Simulation summary

| compound | system | method | remark | result |
|---|---|---|---|---|
| clean AlN(10-10) surface | reaction GaCl3(g) → GaCl2* + Cl* (dissociative adsorption; GaCl2 goes to the N atom and Cl to the Al atom) at two bonded surface atoms (bare Al and bare N), slab model with a 1.23 nm² lateral cell | r²SCAN+rVV10 | the saddle covers only a later part of the step; the saddle may be that of another motion | R(Ga-N) in the transition-state geometry, new bond 1.94 Å; R(Cl-Al) in the transition-state geometry, new bond 2.16 Å; TS bond length of the Ga–Cl bond that is cleaved 3.41 Å; minimum possible magnitude of the imaginary frequency at the saddle point 19 cm⁻¹ |
| H/GaN(000-1) | reaction GaH(g) + H* → GaH2* (insertion in a surface bond) at a surface N atom, 3/4 ML H, 1.05 nm² supercell | r²SCAN+rVV10 | - | R(Ga-N) in the transition-state geometry, new bond 3.08 Å; R(Ga-H) in the transition-state geometry, new bond 1.73 Å; TS bond length of the N–H bond that is cleaved 1.60 Å; minimum possible magnitude of the imaginary frequency at the saddle point 991 cm⁻¹ |